Simulation summary

compound & space group & case & theory & result \\
\hline
U$_2$TiC$_2$ & Cmce, orthorhombic & - & r2SCAN & ρ 13.33 g/cm^3; energy relative to competing phases 74 meV per atom; E$_{coh}$ per atom 6.64 eV atom⁻¹; DOS(E$_F$) 0.88 per eV per atom \\
BaLa$_3$Y$_2$ScHfO$_{12}$ & P1, triclinic & - & r2SCAN & ρ 6.52 g/cm^3; energy relative to competing phases 32 meV per atom \\
Bi$_2$Zn$_2$Mn$_3$In$_4$Te$_8$ & Pmm2, orthorhombic & - & r²SCAN+rVV10 & ρ 5.78 g/cm^3; energy relative to competing phases 64 meV per atom; E$_{coh}$ per atom 2.98 eV atom⁻¹ \\
Sr2CrRuO6 & Cmc2_1 & - & r2SCAN & ρ 5.72 g/cm^3; E$_{coh}$ per atom 5.44 eV atom⁻¹ \\
Tl9InTe6 & I4/m & - & r²SCAN+rVV10 & ρ 8.91 g/cm^3; energy relative to competing phases 6 meV per atom; E$_{coh}$ per atom 2.80 eV atom⁻¹ \\
Mn$_2$NF & P4/nmm, tetragonal & - & r2SCAN & ρ 5.48 g/cm^3; energy relative to competing phases 210 meV per atom; E$_{coh}$ per atom 4.27 eV atom⁻¹; DOS(E$_F$) 0.21 per eV per atom \\
Ba3Sn4Ge2 & P3m1 & - & r2SCAN & ρ 5.72 g/cm^3; energy relative to competing phases 18 meV per atom; E$_{coh}$ per atom 3.65 eV atom⁻¹; DOS(E$_F$) 0.03 per eV per atom \\
ZrRuF$_8$ & P$\bar{1}$, triclinic & nonmagnetic calculation & r²SCAN+rVV10 & ρ 4.38 g/cm^3; E$_{coh}$ per atom 4.87 eV atom⁻¹; DOS(E$_F$) 1.026 per eV per atom \\